First-principles data

With PBEsol, we obtain for Pt2CuZn intermetallic [No. 123] a lowest zone-center optical phonon frequency (negative if imaginary) of 103.0 cm⁻¹, a phonon contribution to the basal-plane electrical resistivity at room temperature of 5.663 μΩ-cm, a phonon-limited resistivity along the c axis at room temperature of 4.342 μΩ-cm, an electron-phonon mass enhancement parameter λ of 0.191 and an electron mean free path at room temperature of 20.79 nm.

Calculations on InGa3P3As [No. 160] with PBEsol yield a lowest zone-center optical phonon frequency (negative if imaginary) of 42.23 cm⁻¹, an average κL at room temperature of 17.56 W/(m·K), a κL perpendicular to c at room temperature of 21.16 W/(m·K) and an isotopically pure lattice thermal conductivity κ_pure at room temperature, averaged over x, y and z of 18.09 W/(m·K).

Calculations on TaNi6Sn intermetallic [No. 123] (+2% biaxial strain in the (110) plane) with PET-OMat-S (machine-learned potential) yield a lowest zone-center optical phonon frequency (negative if imaginary) of 101.1 cm⁻¹.

With r2SCAN, we obtain for In4Ga2P3Bi3 [No. 25] a lowest zone-center optical phonon frequency (negative if imaginary) of 17.87 cm⁻¹.

Calculations on TaVTi4Ga2 [I4/mmm] with r2SCAN yield a lowest zone-center optical phonon frequency (negative if imaginary) of 93.10 cm⁻¹.

Calculations on TaSbV2O10 [No. 38] with PET-OMat-S (machine-learned potential) yield a lowest zone-center optical phonon frequency (negative if imaginary) of 30.48 cm⁻¹.

With r2SCAN, we obtain for Rh2AgZn3 intermetallic [No. 65] a lowest zone-center optical phonon frequency (negative if imaginary) of 82.29 cm⁻¹.

With r2SCAN, we obtain for Ga6P2AsSb3 [No. 156] (+2.4% uniaxial strain along [0001]) a lowest zone-center optical phonon frequency (negative if imaginary) of 34.90 cm⁻¹.

Calculations on the tin aluminum niobium oxide Sn2AlNbO6 [No. 25] with PBEsol (remark: doubtful: it relaxed to a cell whose proportions differ from the given one's by over 8%) yield a lowest zone-center optical phonon frequency (negative if imaginary) of -109.3 cm⁻¹, a relative permittivity εr (electronic contribution, averaged over directions) of 7.090 and an isotropically averaged refractive index n(λ → ∞) of 2.663.

With rev-vdW-DF2, we obtain for Zr2S2SeTe [P3m1] a lowest zone-center optical phonon frequency (negative if imaginary) of 26.04 cm⁻¹.

Calculations on the yttrium scandium gallium nitride YSc2GaN4 [No. 65] with PET-OMat-S (machine-learned potential) yield a lowest zone-center optical phonon frequency (negative if imaginary) of 32.54 cm⁻¹.

With r2SCAN, we obtain for BeMgSn2As4 [I-42m] a lowest zone-center optical phonon frequency (negative if imaginary) of 78.81 cm⁻¹.

Calculations on SrNiF6 [R-3] with PBEsol+U yield a lowest zone-center optical phonon frequency (negative if imaginary) of 96.96 cm⁻¹, a relative permittivity εr (electronic contribution, averaged over directions) of 2.814 and an isotropically averaged refractive index n(λ → ∞) of 1.677.

With HSE06, we obtain for MgZrZn [P4/nmm] (+2.4% biaxial strain in the (001) plane) a lowest zone-center optical phonon frequency (negative if imaginary) of 90.48 cm⁻¹.

Calculations on the barium magnesium lanthanum oxide BaMgLa2O5 [No. 71] with MACE-MPA-0 (machine-learned potential) yield a lowest zone-center optical phonon frequency (negative if imaginary) of -36.41 cm⁻¹.

With r2SCAN, we obtain for Cd5ZnSSe5 [No. 146] (+1% biaxial strain in the (0001) plane) a lowest zone-center optical phonon frequency (negative if imaginary) of 37.88 cm⁻¹.